Compound, Space group, Case, Theory, Remark, Highest phonon wavenumber at q = 0 (without LO–TO splitting) [1/cm]
Ta5NbC2N4, Cm, -, PET-OMat-S (machine-learned potential), without LO-TO splitting, 754
WP, P-6m2, -1.5% biaxial strain in the (0001) plane, PET-OMat-S (machine-learned potential), without LO-TO splitting, 394
CdZnTe2, R3m, "-2.25% biaxial strain in the (0001) plane, other dimensions held", GGA-PBEsol, without LO-TO splitting, 194
Zn2SeTe, P3m1, "+3% uniaxial strain along [0001], other dimensions held", Stillinger-Weber (force field), without LO-TO splitting, 306
MgFeSe2, Cm, -, PET-OMat-S (machine-learned potential), without LO-TO splitting, 292
HfSnS4, P-3m1, -, PBE+D3(BJ), without LO-TO splitting, 356
InAlC, F-43m, -, GGA-PBEsol, without LO-TO splitting, 221
InAgO, Cmme, -, GGA-PBE, without LO-TO splitting, 453